{"formula": "RhTaMoO7", "sg": "P-1", "xc": "r²SCAN+rVV10", "calculated Eg (direct) [eV]": 1.33}
{"formula": "Cu3NiO4", "sg": "P-1", "xc": "r²SCAN+U", "calculated Eg (direct) [eV]": 0.71}
{"formula": "BaRh2S6Si", "sg": "P-1", "xc": "r²SCAN", "calculated Eg (direct) [eV]": 1.22}
{"formula": "Mn2GeTe4", "sg": "P-4m2", "xc": "HSE06", "calculated Eg (direct) [eV]": 0.78}